Simulation summary

crystal; space group; system; method; remark; result
monoclinic Ag₁₆Hg₇NiSn₈Se₈S₂₄; Cm, #8; -; r2SCAN+rVV10; -; V/N 24.7 Å³/atom
monoclinic Ag₃SeF₂ (10-2) surface; P2₁/c, #14; slab: large; the study of adsorption in HSE06 (starting from r2SCAN+rVV10's structures); -; ΔE_ads(CO) at the HSE06 level -0.34 eV
monoclinic NaSbP₂S₆ (10-1) surface; P2₁, #4; -; r2SCAN+rVV10; -; surface energy 0.22 J/m^2
rhombohedral DySbTe₃; R3m, #160; -; r2SCAN+rVV10; 4f moments left out; total magnetic moment per atom 0.00 μ_B/atom